ωB97M-V//PBE0-D3(BJ) predicts that the gas-phase reaction Al(OMe)3 + H2S → Al(OMe)2(SH) + MeOH (remark: not checked against measurements; the saddle lies below the separated products; the reactants first form a complex; the barrier from the reactants' complex may be much higher) has an apparent enthalpy barrier of the single step at 298 K, relative to infinitely separated reactants of -17.3 kJ mol⁻¹, an activation Gibbs energy ΔG‡ at 298 K and 1 bar for a single step, with separated reactants as the zero of energy of 26 kJ mol⁻¹, an activation Gibbs energy ΔG‡ at 500 K and 1 bar for a single step, with separated reactants as the zero of energy of 57 kJ mol⁻¹ and an activation Gibbs energy ΔG‡ at 700 K and 1 bar for a single step, with separated reactants as the zero of energy of 87 kJ mol⁻¹.

RPBE//rev-vdW-DF2 gives atomic H adsorbed on Mo(110) precovered with 1.1 PhEt per nm² (1.75 nm² cell, PhEt: ethylbenzene) (remark: the same calculation in rev-vdW-DF2 missed its lab check on clean surfaces; the clean surface's cell may differ in width) a change in adsorption energy relative to the clean surface (positive = weaker binding) of -0.01 eV.

ωB97X-D3(BJ) gives gaseous SiMe2(tBu) (name: (tert-butyl)dimethylsilicon) a Hirshfeld charge of the silicon atom of 0.26 e, a Hirshfeld charge q(CH3) of each methyl ligand of -0.09 e, a t-butyl Hirshfeld charge of -0.08 e, an integrated spin density on the Si atom (Hirshfeld partitioning) of 0.74, a Hirshfeld ρs per Me ligand of 0.08 and a Hirshfeld spin population on the tert-butyl ligand of 0.10.

r²SCAN+SOC predicts that KS2Zr in R-3m (structure optimized with r2SCAN) (remark: the lattice has imaginary phonons at 295 K in one or more functionals) has a Sharvin conductance per unit area through the (0001) plane of 0.115 ×10¹⁵ S/m², a Sharvin conductance per unit area through the (10-10) plane of 0.473 ×10¹⁵ S/m², a Sharvin conductance per unit area through the (11-20) plane of 0.467 ×10¹⁵ S/m² and a Sharvin conductance per unit area through the (10-11) plane of 0.468 ×10¹⁵ S/m².

DFT (r2SCAN) gives an O atom (bonded to 2 Ga and 2 Zn; 3.84 Å from the defect) at interstitial H (charge +1; as a hydroxyl; nearest metals Zn at 2.4 Å, Zn at 2.5 Å, Zn at 2.5 Å, Zn at 2.6 Å and Ga at 2.8 Å) in a-In–Ga–Zn–O with cation ratio In:Ga:Zn = 1:3:6 (remark: not checked against measurements; a learned potential made the glass; without the cell's charged background, about 0.2 eV higher per unit of positive charge; with the core hole its sign may differ) a ΔEB(O 1s, initial state) with respect to the pristine-film O average of 0.55 eV and an O 1s BE shift (initial state only, same atom, defective minus pristine) of 0.05 eV.

DFT (r2SCAN) predicts that V_AlV_Y in Al2Y in Fd-3m (remark: not checked against measurements) has a pair binding energy (Al vacancy and Y vacancy, isolated defects minus complex) of 0.29 eV.

PBEsol on HSE06 geometries predicts that an aluminum-on-hafnium substitution (Al_{Hf}) in monoclinic hafnium oxide (charge +1, spin 1, about C1 symmetry, nucleus: Al with 6 O at 1.84 to 2.10 Å, part of the defect, 2.1 Å from the atom with the most spin) (remark: a lower, rearranged state exists; the isotropic part lacks core polarization) has an a_iso(²⁷Al) of -6.95 MHz and a ²⁷Al anisotropic hyperfine constant b (A∥ = a + 2b) of 0.23 MHz.

ωB97M-V//ωB97X-D3(BJ) predicts that gaseous Ru(Me-amd)(CO)⁻ (triplet, anion of: carbonyl(N,N'-dimethylacetamidinato)ruthenium) (remark: the singlet is spin-contaminated, so the true gap may differ much) has an electronic energy difference (singlet minus triplet) of 0.18 eV.

ωB97M-V/SMD//B3LYP-D4 with no outer waters predicts that the aqueous conversion of [Co(C4H4O5)(H2O)3] (octahedral, quartet, ligand bound by 1 alcohol OH and 2 carboxyl O, protonated at coordinated alcohol O) to [Co(C4H4O5)(H2O)4] (octahedral, quartet, ligand bound by 2 carboxyl O, protonated at alcohol O) (balanced by liquid water; ligand, in any protonation state: L-malate) (remark: not checked against measurements) has a standard Gibbs energy change at 25 °C of 20.3 kJ mol⁻¹.

rev-vdW-DF2//r²SCAN+rVV10 gives an inhibitor layer of (tert-butyl)(dimethylamino)dimethylsilane (bound by SiMe2(tBu)(NMe2) + H* → SiC6H15* + C2H7N) on OH-terminated amorphous SiO2 (4.1 OH nm⁻²) (slab cell with a surface area of 1.45 nm²) (remark: r2SCAN+rVV10 missed its lab check on layers' densities and losses; one patch of a glass that a learned potential made; the slab has a lower form) a saturated surface coverage, with filling stopped when sites run out or the energy gain per further molecule is more than 0.6 eV below that of the first of 2.1 molecules per nm².

r²SCAN+rVV10//rev-vdW-DF2 predicts that the reaction IrCp(CO)2(g) + 23/2 N2O(g) → Ir(s) + 5 CO2(g) + 2 CO(g) + H2(g) + 23/2 N2(g) + 3/2 H2O(g) (remark: this method missed its lab check, putting depositions too far uphill) has a ΔE_elec of reaction of -27.18 eV, a reaction free energy at 200 °C with each gas at 1 bar of -33.81 eV, a reaction free energy at 300 °C with each gas at 1 bar of -35.03 eV and a reaction free energy at 400 °C with each gas at 1 bar of -36.28 eV.

DFT (LDA) predicts that Ce-alloyed polar Pca2₁ ZrO2 with Ce on 3.12% of cation sites (0 GPa, Zr31CeO64 quasirandom supercell, single configuration, single domain, 1-axis on the long axis, 3-axis on the polarization vector as defined from cubic fluorite) (remark: not checked against measurements) has a piezo coefficient d33 of -3.8 pm/V, a piezo coefficient d31 of -0.5 pm/V, a piezo coefficient d32 of -2.9 pm/V, a piezo coefficient d15 of -1.7 pm/V, a piezo coefficient d24 of 9.1 pm/V and a d33,f with in-plane substrate clamping, along c of -5.03 pm/V.

RPBE//rev-vdW-DF2 gives the reaction Co(cyclo[CCHCHCHCH])(Cp)* → Co(Cp)* + cyclo[CCHCHCHCH]* on Co/Si-terminated CoSi(100) (remark: this method puts whole depositions too far uphill) a reaction energy with each species adsorbed separately of -0.71 eV.

scalar-relativistic r²SCAN predicts that an isolated system of one neutral molybdenum atom and one neutral bismuth atom (lowest electronic state found, interaction energy divided by the bare nuclear Coulomb repulsion) (remark: not checked against measurements; lacks spin-orbit coupling, which matters here) has a Coulomb screening function at an internuclear distance of 1.2 Å of 0.00321, a Coulomb screening function at an internuclear distance of 1.3 Å of 0.00236, a Coulomb screening function at an internuclear distance of 1.4 Å of 0.00173, a Coulomb screening function at an internuclear distance of 1.5 Å of 0.00126, a Coulomb screening function at an internuclear distance of 1.6 Å of 0.000896 and a Coulomb screening function at an internuclear distance of 1.8 Å of 0.000402.

ωB97M-V//ωB97X-D3(BJ) predicts that the gas-phase dissociation SiMe(NCO)⁻ → Si(NCO)⁻ + CH3 (remark: not checked against measurements) has a ΔE of dissociation at 0 K of 2.79 eV.

ωB97M-V//ωB97X-D3(BJ) gives the gas-phase dissociative ionization e⁻ + tBuNH2 → NHtBu + H⁺ + 2 e⁻ (parent molecule: tert-butylamine) a thermochemical threshold at 0 K of 17.71 eV.